DFT results

Q: What does GGA-PBEsol give for Hf2SrBa3Se6S2 in C2?
A: The Voigt–Reuss–Hill shear modulus is 13.02 GPa, the polycrystalline Young's modulus (Hill) is 34.36 GPa, the highest zone-center phonon frequency of the computed cell is 349.1 cm^-1, the alloy formation enthalpy from the C2 parent compounds Ba3SrHf2S8 and Ba3SrHf2Se8 is -17.22 meV per atom, the Poisson's ratio (Voigt–Reuss–Hill average) is 0.320 and the polycrystalline P-wave velocity is 3.047 km s⁻¹.

Q: What does PET-MAD-S 1.6 (machine-learned potential) give for Cu2TaMg in Pmmm?
A: The Voigt–Reuss–Hill shear modulus is 47.36 GPa, the polycrystalline Young's modulus (Hill) is 124.4 GPa, the Poisson's ratio (Voigt–Reuss–Hill average) is 0.313, the polycrystalline P-wave velocity is 4.309 km s⁻¹, the transverse elastic wave velocity in the polycrystal is 2.249 km s⁻¹ and the θ_D from the mean sound velocity is 305.6 K.